With HSE06 on r²SCAN geometries, we obtain for a Zn atom (bonded to 4 O; 3.65 Å from the defect) at an O vacancy holding one H (charge +1; as H on metal; the missing O was bonded to 2 In and 2 Zn; nearest metals Zn at 1.8 Å, In at 2.1 Å, In at 2.3 Å, Zn at 2.5 Å and In at 3.1 Å) in amorphous In-Ga-Zn-O (In:Ga:Zn = 1:1:2) (remark: such values missed their lab check; a learned potential made the glass) a zinc-67 quadrupolar coupling C_Q of -18.6 MHz.
With DFT (r2SCAN), we obtain for a Zn atom (bonded to 4 O at 1.86 to 2.09 Å) in amorphous phase of InGaZnO4 (270 K/ps quench) (quenched, defect-free, sample ID 7) (remark: such values missed their lab check; a learned potential made the glass) a zinc-67 quadrupolar coupling C_Q of -25.8 MHz and an electric field gradient asymmetry parameter of 0.83.
With HSE06 on r²SCAN geometries, we obtain for a Zn atom (bonded to 4 O; 2.32 Å from the defect) at interstitial H (charge +1; as a hydroxyl; nearest metals Zn at 2.3 Å, Zn at 2.4 Å, In at 2.4 Å, Zn at 2.4 Å and In at 2.8 Å) in amorphous oxide of In and Zn in the atomic ratio 1:2 (remark: such values missed their lab check; a learned potential made the glass; the sign means little, as η is near 1) a zinc-67 quadrupolar coupling C_Q of 10.7 MHz.
Calculations on a Zn atom (bonded to 5 O at 1.94 to 2.13 Å) in amorphous In-Ga-Zn-O (In:Ga:Zn = 1:2:1) (quenched, defect-free, sample ID 2) with LAK on r²SCAN geometries (remark: such values missed their lab check; a learned potential made the glass) yield a zinc-67 quadrupolar coupling C_Q of 23.1 MHz.
With LAK on r²SCAN geometries, we obtain for a Zn atom (bonded to 4 O; to 5 O without the defect; 2.28 Å from the defect) at interstitial H (charge +1; as a hydroxyl; nearest metals Zn at 2.3 Å, Zn at 2.5 Å, In at 2.6 Å, Zn at 2.9 Å and In at 2.9 Å) in amorphous oxide of In and Zn in the atomic ratio 1:1 (remark: such values missed their lab check; a learned potential made the glass) a zinc-67 quadrupolar coupling C_Q of -15.7 MHz.
Calculations on a Zn atom (bonded to 4 O at 1.95 to 2.01 Å) in amorphous In-Ga-Zn oxide (In:Ga:Zn = 4:2:3) (defect-free, quenched sample 5) with LAK on r²SCAN geometries (remark: such values missed their lab check; a learned potential made the glass) yield a zinc-67 quadrupolar coupling C_Q of 29.4 MHz.
With DFT (r2SCAN), we obtain for a Zn atom (bonded to 4 O at 1.95 to 1.99 Å) in amorphous In-Ga-Zn-O (In:Ga:Zn = 1:1:4) (quenched, defect-free, sample ID 2) (remark: such values missed their lab check; a learned potential made the glass; the sign means little, as η is near 1) a zinc-67 quadrupolar coupling C_Q of 10.1 MHz and an electric field gradient asymmetry parameter of 0.96.
With LAK on r²SCAN geometries, we obtain for a Zn atom (bonded to 4 O; 2.62 Å from the defect) at interstitial H (charge +1; as a hydroxyl; nearest metals Zn at 2.5 Å, Zn at 2.5 Å, Zn at 2.6 Å, Zn at 2.6 Å and Zn at 2.6 Å) in amorphous oxide of In and Zn in the atomic ratio 1:3 (remark: such values missed their lab check; a learned potential made the glass; includes a lasting rearrangement of the glass) a zinc-67 quadrupolar coupling C_Q of 28.5 MHz.